Simulation summary

[r2SCAN] orthorhombic Ba2O7Ta2 in Cmcm: Pugh's ratio B/G = 1.61, longitudinal sound velocity = 5.09 km/s, sound velocity v_T (shear mode) = 2.97 km/s, v_m = 3.29 km/s, characteristic Debye temperature Θ = 399 K, minimum lattice thermal conductivity κ_min = 1.0 W m-1 K-1
[r2SCAN] monoclinic CuMg5O6 in C2/m: Pugh's ratio B/G = 1.51, longitudinal sound velocity = 8.67 km/s, sound velocity v_T (shear mode) = 5.15 km/s, v_m = 5.70 km/s, characteristic Debye temperature Θ = 806 K, minimum lattice thermal conductivity κ_min = 2.4 W m-1 K-1
[r2SCAN] CaMgAu2Al2 in P-3m1 (remark: metallic, and in good metals electrons carry most of the heat): Pugh's ratio B/G = 1.96, longitudinal sound velocity = 4.16 km/s, sound velocity v_T (shear mode) = 2.29 km/s, v_m = 2.55 km/s, characteristic Debye temperature Θ = 279 K, minimum lattice thermal conductivity κ_min = 0.65 W m-1 K-1
[r²SCAN+rVV10] monoclinic AsSeTe in C2/m: Pugh's ratio B/G = 1.97, longitudinal sound velocity = 2.83 km/s, sound velocity v_T (shear mode) = 1.56 km/s, v_m = 1.73 km/s, characteristic Debye temperature Θ = 169 K, minimum lattice thermal conductivity κ_min = 0.36 W m-1 K-1
[r2SCAN] cubic CZn23Zr6 in Fm-3m (remark: metallic, and in good metals electrons carry most of the heat): Pugh's ratio B/G = 2.04, longitudinal sound velocity = 5.04 km/s, sound velocity v_T (shear mode) = 2.74 km/s, v_m = 3.06 km/s, characteristic Debye temperature Θ = 370 K, minimum lattice thermal conductivity κ_min = 0.96 W m-1 K-1
[r2SCAN] Ho2BiO2 in I4/mmm (remark: metallic, and in good metals electrons carry most of the heat): Pugh's ratio B/G = 2.10, longitudinal sound velocity = 3.68 km/s, sound velocity v_T (shear mode) = 1.99 km/s, v_m = 2.22 km/s, characteristic Debye temperature Θ = 244 K, minimum lattice thermal conductivity κ_min = 0.58 W m-1 K-1
[r2SCAN] tetragonal Ag2BaSi2 in I4/mmm (remark: metallic, and in good metals electrons carry most of the heat): Pugh's ratio B/G = 1.73, longitudinal sound velocity = 4.46 km/s, sound velocity v_T (shear mode) = 2.55 km/s, v_m = 2.83 km/s, characteristic Debye temperature Θ = 302 K, minimum lattice thermal conductivity κ_min = 0.68 W m-1 K-1
[r²SCAN+U] MnFe(BO3)2 in P-1: Pugh's ratio B/G = 1.91, longitudinal sound velocity = 8.46 km/s, sound velocity v_T (shear mode) = 4.69 km/s, v_m = 5.23 km/s, characteristic Debye temperature Θ = 747 K, minimum lattice thermal conductivity κ_min = 2.3 W m-1 K-1
[r2SCAN] orthorhombic FeRu5Zr6 in Immm (remark: metallic, and in good metals electrons carry most of the heat): Pugh's ratio B/G = 2.28, longitudinal sound velocity = 5.68 km/s, sound velocity v_T (shear mode) = 2.99 km/s, v_m = 3.34 km/s, characteristic Debye temperature Θ = 386 K, minimum lattice thermal conductivity κ_min = 0.98 W m-1 K-1
[r²SCAN+rVV10] monoclinic AuLa5S4 in C2/m (remark: metallic, and in good metals electrons carry most of the heat): Pugh's ratio B/G = 2.32, longitudinal sound velocity = 4.39 km/s, sound velocity v_T (shear mode) = 2.30 km/s, v_m = 2.57 km/s, characteristic Debye temperature Θ = 257 K, minimum lattice thermal conductivity κ_min = 0.57 W m-1 K-1
[r2SCAN] orthorhombic Ca4Ga3Ni in Pmm2 (remark: metallic, and in good metals electrons carry most of the heat): Pugh's ratio B/G = 1.91, longitudinal sound velocity = 4.35 km/s, sound velocity v_T (shear mode) = 2.42 km/s, v_m = 2.69 km/s, characteristic Debye temperature Θ = 274 K, minimum lattice thermal conductivity κ_min = 0.60 W m-1 K-1
[r²SCAN+rVV10] C18H28N4O2S2Si in P-1: Pugh's ratio B/G = 2.01, longitudinal sound velocity = 3.74 km/s, sound velocity v_T (shear mode) = 2.04 km/s, v_m = 2.28 km/s, characteristic Debye temperature Θ = 323 K, minimum lattice thermal conductivity κ_min = 0.98 W m-1 K-1
[r²SCAN+rVV10] BaCuSe2 in P4/nmm (remark: metallic, and in good metals electrons carry most of the heat): Pugh's ratio B/G = 2.57, longitudinal sound velocity = 3.68 km/s, sound velocity v_T (shear mode) = 1.86 km/s, v_m = 2.09 km/s, characteristic Debye temperature Θ = 212 K, minimum lattice thermal conductivity κ_min = 0.48 W m-1 K-1
[r2SCAN] langasite-type Ca3Ga3NbO14Si2: Pugh's ratio B/G = 2.80, longitudinal sound velocity = 6.29 km/s, sound velocity v_T (shear mode) = 3.09 km/s, v_m = 3.48 km/s, characteristic Debye temperature Θ = 448 K, minimum lattice thermal conductivity κ_min = 1.3 W m-1 K-1
[r2SCAN] TiWAs2 in Imm2 (remark: metallic, and in good metals electrons carry most of the heat): Pugh's ratio B/G = 1.76, longitudinal sound velocity = 5.57 km/s, sound velocity v_T (shear mode) = 3.17 km/s, v_m = 3.52 km/s, characteristic Debye temperature Θ = 413 K, minimum lattice thermal conductivity κ_min = 1.0 W m-1 K-1
[r2SCAN] orthorhombic Ba4CCaCu2O9 in Amm2 (remark: Its Cu is formally divalent, but has no moment here. Opposed spins weren't tried, and may lie lower and have a far wider gap, so this state and its values may be false): Pugh's ratio B/G = 2.30, longitudinal sound velocity = 4.92 km/s, sound velocity v_T (shear mode) = 2.58 km/s, v_m = 2.89 km/s, characteristic Debye temperature Θ = 341 K, minimum lattice thermal conductivity κ_min = 0.88 W m-1 K-1
[r2SCAN] monoclinic HNaO4S in P21/c: Pugh's ratio B/G = 1.99, longitudinal sound velocity = 4.63 km/s, sound velocity v_T (shear mode) = 2.54 km/s, v_m = 2.83 km/s, characteristic Debye temperature Θ = 370 K, minimum lattice thermal conductivity κ_min = 1.0 W m-1 K-1
[r²SCAN+rVV10] monoclinic Sc2Te4V in Cm: Pugh's ratio B/G = 1.59, longitudinal sound velocity = 4.04 km/s, sound velocity v_T (shear mode) = 2.36 km/s, v_m = 2.62 km/s, characteristic Debye temperature Θ = 259 K, minimum lattice thermal conductivity κ_min = 0.54 W m-1 K-1
[r²SCAN+rVV10] cubic Bi2FeLa6 in Fm-3m (remark: metallic, and in good metals electrons carry most of the heat): Pugh's ratio B/G = 2.78, longitudinal sound velocity = 2.81 km/s, sound velocity v_T (shear mode) = 1.39 km/s, v_m = 1.56 km/s, characteristic Debye temperature Θ = 148 K, minimum lattice thermal conductivity κ_min = 0.32 W m-1 K-1
[r²SCAN+U] monoclinic As3Co8O16 in C2/m: Pugh's ratio B/G = 2.31, longitudinal sound velocity = 6.29 km/s, sound velocity v_T (shear mode) = 3.30 km/s, v_m = 3.69 km/s, characteristic Debye temperature Θ = 496 K, minimum lattice thermal conductivity κ_min = 1.5 W m-1 K-1
[r2SCAN] cubic ordered Sr0.5Ca0.5Al2 in F-43m (remark: metallic, and in good metals electrons carry most of the heat): Pugh's ratio B/G = 1.33, longitudinal sound velocity = 6.18 km/s, sound velocity v_T (shear mode) = 3.79 km/s, v_m = 4.18 km/s, characteristic Debye temperature Θ = 442 K, minimum lattice thermal conductivity κ_min = 0.96 W m-1 K-1
[r²SCAN+rVV10] orthorhombic CdCl4In2 in Pbam: Pugh's ratio B/G = 1.85, longitudinal sound velocity = 2.81 km/s, sound velocity v_T (shear mode) = 1.58 km/s, v_m = 1.76 km/s, characteristic Debye temperature Θ = 173 K, minimum lattice thermal conductivity κ_min = 0.36 W m-1 K-1
[r2SCAN] BaYPd2As2 in P-3m1 (remark: metallic, and in good metals electrons carry most of the heat): Pugh's ratio B/G = 2.34, longitudinal sound velocity = 4.32 km/s, sound velocity v_T (shear mode) = 2.25 km/s, v_m = 2.52 km/s, characteristic Debye temperature Θ = 264 K, minimum lattice thermal conductivity κ_min = 0.61 W m-1 K-1
[r2SCAN] hexagonal In2La3Mg3Pt in P-62m (remark: metallic, and in good metals electrons carry most of the heat): Pugh's ratio B/G = 2.28, longitudinal sound velocity = 3.68 km/s, sound velocity v_T (shear mode) = 1.94 km/s, v_m = 2.17 km/s, characteristic Debye temperature Θ = 215 K, minimum lattice thermal conductivity κ_min = 0.47 W m-1 K-1